Calculated properties

[DFT-HSE06] K2AsF5 (space group I4mm): theoretical bandgap energy = 6.6 eV
[revPBE0] SrSbNO2 (space group Ima2): theoretical bandgap energy = 1.6 eV
[DFT-r2SCAN] ZnGeTeO6 (space group P312): theoretical bandgap energy = 2.7 eV
[DFT-HSE06] CaSn2Se3 (space group Immm), +0.75% shear strain between [001] and [010] (remark: doubtful: the cell may not be fully relaxed): theoretical bandgap energy = 0.8 eV
[HSE12] NbCu3 (space group Pm-3m): theoretical bandgap energy = 0.0 eV
[DFT-HSE06] Na2GeMoN4 (space group I-4), -0.8% axial strain in the [001] direction: theoretical bandgap energy = 2.8 eV
[DFT-r2SCAN] RbHS (space group P2_1/m): theoretical bandgap energy = 3.7 eV
[mBEEF] InGaAlAs3 (space group C222_1): theoretical bandgap energy = 1.0 eV